Computed values

With PBEsol+D3, we obtain for a sheet of MgIn2Se4 (R-3m) (2 layers) a VBM depth below vacuum of 5.27 eV.
Calculations on a two-dimensional crystal of GeTiO3 (R-3, rhombohedral) (1 layer) with DFT-HSE06 yield a VBM depth below vacuum of 6.35 eV.